Simulation summary

3R-WS<sub>2</sub> in R3m, No. 160, biaxially strained by -1.5% in the (0001) plane | r²SCAN+D3(BJ) | effective mass of electrons: 0.51 m_e
As<sub>4</sub>SSe<sub>3</sub>I<sub>4</sub> in Pm, No. 6 | DFT-LDA | effective mass of electrons: 0.22 m_e
GeSi<sub>2</sub>N<sub>4</sub> in Pm, No. 6, biaxially strained by -1.5% in the (100) plane | DFT (PBEsol) | effective mass of electrons: 0.40 m_e
Cu<sub>4</sub>InGa<sub>3</sub>O<sub>8</sub> in P-3m1, No. 164 | DFT (PBE) | effective mass of electrons: 0.48 m_e
BiAlO<sub>3</sub> in R32, No. 155 | r2SCAN meta-GGA | effective mass of electrons: 0.60 m_e
ScAl<sub>3</sub>O<sub>6</sub> in R3, No. 146 | DFT-LDA | effective mass of electrons: 2.47 m_e
MoS<sub>2</sub>, 2D sheet, uniaxial Δa/a<sub>0</sub> = +3% at fixed transverse dimensions, with a the shortest lattice vector | r2SCAN meta-GGA | effective mass of electrons: 0.40 m_e
Tl<sub>5</sub>RbCl<sub>5</sub>Br in Pmmm, No. 47, biaxially strained by -2.4% in the (001) plane | DFT (PBE) | effective mass of electrons: 0.37 m_e
PbAl<sub>2</sub>ZrO<sub>6</sub> in R32, No. 155 | SCAN | effective mass of electrons: 1.29 m_e
HfSiC<sub>2</sub> in R3m, No. 160, +1% axial strain in the [1-100] direction | DFT (PBE) (remark: doubtful) | effective mass of electrons: 0.47 m_e
SrSi<sub>6</sub>N<sub>8</sub> in Imm2, No. 44, -3% axial strain in the [001] direction | DFT (PBEsol) | effective mass of electrons: 1.81 m_e
YScAlN<sub>3</sub> in Imm2, No. 44, uniaxial ε_[001] = +2.4%, ε<sub>⊥</sub> = 0 | DFT (PBEsol) | effective mass of electrons: 0.29 m_e
Sr<sub>2</sub>HfTiO<sub>6</sub> in Amm2, No. 38, biaxially strained by -0.75% in the (001) plane | r2SCAN meta-GGA | effective mass of electrons: 1.89 m_e
SrPbHfTiO<sub>6</sub> in I-4, No. 82, biaxially strained by +1% in the (100) plane | DFT (PBE) | effective mass of electrons: 0.87 m_e
YTaO4 in P-4m2 | r2SCAN meta-GGA (remark: doubtful) | effective mass of electrons: 0.73 m_e
ZrPCl in P3m1, No. 156 | PBE+D3(BJ) | effective mass of electrons: 1.15 m_e
ScIn<sub>2</sub>AlO<sub>6</sub> in R3, No. 146, uniaxial ε_[0001] = +2%, ε<sub>⊥</sub> = 0 | DFT (PBE) | effective mass of electrons: 0.31 m_e
Pb2ZrTiO6 in P4mm | r2SCAN meta-GGA (remark: doubtful) | effective mass of electrons: 0.91 m_e
In<sub>3</sub>P<sub>2</sub>As in Pmm2, No. 25, biaxially strained by -2% in the (001) plane | DFT (PBEsol) (remark: doubtful: the gap is so narrow that the bands may be inverted) | effective mass of electrons: 0.02 m_e
In2GeSiO7 in Cm | r2SCAN meta-GGA | effective mass of electrons: 0.32 m_e
YSc<sub>2</sub>Al<sub>2</sub>N<sub>5</sub> in R3m, No. 160 | r2SCAN meta-GGA | effective mass of electrons: 0.34 m_e
W<sub>2</sub>Mo<sub>2</sub>S<sub>7</sub>Se in Cm, No. 8, biaxially strained by +2.4% in the (100) plane | PBE+D3(BJ) | effective mass of electrons: 0.68 m_e
Zn<sub>3</sub>S<sub>2</sub>Se in Cm, No. 8, uniaxial ε_[100] = -2.4%, ε<sub>⊥</sub> = 0 | r2SCAN meta-GGA | effective mass of electrons: 0.19 m_e
Sn<sub>3</sub>GeSSe<sub>7</sub>, 2D sheet, +2% in-plane biaxial strain | DFT (PBE) (remark: doubtful) | effective mass of electrons: 0.37 m_e
GeSiO<sub>4</sub> in Cmmm, No. 65, biaxially strained by -1% in the (001) plane | DFT-LDA | effective mass of electrons: 0.39 m_e
perovskite KTaO<sub>3</sub>, -4.5% axial strain in the [111] direction | DFT (PBE) (remark: doubtful: the result may have an error that comes from the set-up or the analysis) | effective mass of electrons: 0.40 m_e; vs measured: unstrained KTaO3 (perovskite, Pm-3m): electron mass = 0.8 m_e (density-of-states, Seebeck coefficient)
ZnGeTi<sub>2</sub>O<sub>6</sub> in R3, No. 146 | mBJ (remark: doubtful) | effective mass of electrons: 3.18 m_e
HfNiSi in F-43m, +1.5% biaxial strain in the (001) plane | DFT (PBEsol) (remark: doubtful) | effective mass of electrons: 0.68 m_e
Ca<sub>2</sub>NF in P-3m1, No. 164 | GLLB-SC | effective mass of electrons: 0.45 m_e
Sn<sub>3</sub>Ge<sub>3</sub>N<sub>8</sub> in Pm, No. 6, biaxially strained by -2.25% in the (001) plane | DFT (PBEsol) | effective mass of electrons: 0.17 m_e
PbFCl-type SrFBr | DFT-LDA | effective mass of electrons: 0.50 m_e
Ta3SbO10 in Pmm2 | DFT (PBEsol) | effective mass of electrons: 0.61 m_e